formula & space group & method & remark & excess enthalpy over a mechanical mixture of Cm Mo4S3Te5 and Cm Mo4Se3Te5 [meV atom⁻¹] \\
\hline
monoclinic ordered MoSe0.5S0.25Te1.25 & Cm & DFT-LDA & doubtful: it includes the strain energy of another functional's geometry & 1.477 \\